First-principles data

Ag2Co2PtAl5 (C2/m) by PET-OMat-S (machine-learned potential) => ΔHf -0.39 eV per atom
BaSn2Te3 (P-3m1) by vdW-DF-cx (remark: doubtful: it includes the strain energy of another functional's geometry) => ΔHf -0.83 eV per atom
HgInTeI (P3m1) by rVV10 => ΔHf -0.39 eV per atom
ordered SnS0.25Te0.75 (R3m) by DFT-PBEsol => ΔHf -0.30 eV per atom